At the LAK on r2SCAN geometries level, an O atom (bonded to 3 In and 1 Ga; 3.11 Å from the defect) at interstitial H (charge +1; as a hydroxyl; nearest metals In at 2.4 Å, In at 2.6 Å, Ga at 2.9 Å, In at 3.0 Å and Ga at 3.1 Å) in am-InGaZnO4 (remark: such values missed their lab check; a learned potential made the glass) shows a ¹⁷O quadrupolar coupling constant C_Q of 1.80 MHz.
According to LAK on r2SCAN geometries, an O atom (bonded to 3 In; 2.69 Å from the defect) at interstitial H (charge -1; as a hydroxyl; nearest metals In at 2.7 Å, In at 2.9 Å, In at 2.9 Å, In at 3.0 Å and In at 3.2 Å) in am-In2O3 (remark: such values missed their lab check; a learned potential made the glass; the structure isn't a minimum in HSE06; it may ionize in a larger cell; metals trap two of the electrons, and in HSE06 such forms are almost never as stable as charge +1; includes a lasting rearrangement of the glass) has a ¹⁷O quadrupolar coupling constant C_Q of 4.76 MHz.